DFT results

Calculations on Li replacing Ga complexed with the Li interstitial in wurtzite GaN (P63mc, #186) (charge +1, spin 1, about Cs symmetry, nucleus: Li with 3 N at 1.96 to 2.04 Å, 1 Li at 2.09 Å and 4 Ga at 2.43 to 2.63 Å, part of the defect, 1.96 Å from the atom with the most spin) with PBEsol on HSE06 geometries yield an isotropic hyperfine constant a(⁷Li) of 1.53 MHz, a dipolar HFCC A_dip of ⁷Li (A∥ = A_iso + 2A_dip) of 1.24 MHz, a ⁷Li quadrupolar coupling constant CQ of -0.24 MHz and an integrated spin magnetization in the atom's Voronoi volume of 0.019 electrons.